Calculated properties

4H-SiC (P63mc), Al on Si's site next to interstitial H, 4H polytype, charge -1, spin 1/2, on the quasi-cubic site of Si, about Cs symmetry, nucleus: C with 3 Si at 1.85 to 1.87 Å, 1 Al at 1.99 Å and 1 H at 2.06 Å, 2.06 Å from the atom with the most spin, mean of 2 alike by DFT-HSE06 (remark: this charge is never the stable one) → A_iso(¹³C) 36.1 MHz, ¹³C anisotropic hyperfine parameter b (A∥ = a + 2b) 5.29 MHz, integrated spin magnetization in the atom's Voronoi volume 0.052 electrons, s-projected spin magnetization within the atom's PAW sphere 0.005 electrons, N_p↑ − N_p↓ in the atom's PAW sphere 0.025 electrons
diamond (carbon), substitutional F dopant (F_{C}), charge -1, spin 1, about C3v symmetry, nucleus: C with 4 C at 1.48 to 1.56 Å, 1.48 Å from the atom with the most spin, mean of 6 alike by r²SCAN on HSE06 geometries (remark: in a test radical the isotropic part was over 25% off the all-electron value) → A_iso(¹³C) -10.2 MHz, ¹³C anisotropic hyperfine parameter b (A∥ = a + 2b) 0.70 MHz
α-quartz SiO2 (P3221), Al on Si's site next to C on Si's site, charge 0, spin 1/2, about C1 symmetry, nucleus: C with 3 O at 1.24 to 1.30 Å, part of the defect, 2.52 Å from the atom with the most spin by r²SCAN on HSE06 geometries (remark: in a test radical the isotropic part was over 25% off the all-electron value) → A_iso(¹³C) -0.14 MHz, ¹³C anisotropic hyperfine parameter b (A∥ = a + 2b) 0.95 MHz